When a nanosheet of W₂MoS₆ in Cm (1L nanosheet) is calculated with r2SCAN+D3(BJ), the electron affinity is 4.17 eV.
When the (101) surface of Cs2RuO2Cl4 in I4/mmm (11.6 Å film) is calculated with HISS+SOC, the electron affinity is 4.02 eV.
When Cs₂NaScH₆ (110) in Fm3̄m (6.3 Å thick film) is calculated with HSE06, the electron affinity is 1.15 eV.
We ran PBEsol on a sheet of TiCl2 and found that its electron affinity is 3.20 eV.
We ran HSE06 on Al₄PAs₂Sb (100) in I4̄2m (5.7 Å thick film) and found that its electron affinity is 4.79 eV.
When germanium(IV) oxide (100) in C2/m (13.7 Å thick film) is calculated with PBEsol, the electron affinity is 6.13 eV.
Experiment gives KBr (Fm-3m) an electron affinity of 0.8 eV. We ran r2SCAN on NaCl-type potassium bromide (001) (9.8 Å thick film) and found that its electron affinity is 1.12 eV.
When Hg₂SiTe₄ (101) in I4̄2m (5.6 Å thick film) is calculated with TM, the electron affinity is 3.70 eV.
When the (11-20) surface of GaPbIO6 in P312 (7.8 Å film) is calculated with BLYP, the electron affinity is 4.59 eV.
When CsPbTlBr₆ (112̄0) in P312 (15.1 Å thick film) is calculated with r2SCAN, the electron affinity is 5.20 eV.
When the neutral Hf vacancy (V(Hf)) (site 2 of 3) in a sheet of Hf₃TiS₅Se₃ (supercell size: 36 atoms) is calculated with HSE06 (remark: doubtful), the electron affinity is 4.90 eV.
When the (001) surface of SnGe in Pmma (6.2 Å film, hydrogen-capped) is calculated with HSE06, the electron affinity is 3.94 eV.